DFT results

r2SCAN+D3(BJ) predicts that SbAlNP (P3m1, no. 156) has a calculated band gap Eg of 0.00 eV.
PBE+U gives LuV4Ag3O12 (C2/m, no. 12) a lattice parameter a of 10.55 Å, a cell length b of 7.829 Å, a lattice parameter c of 7.504 Å and an angle between the a and c axes of the conventional cell of 134.4 degrees.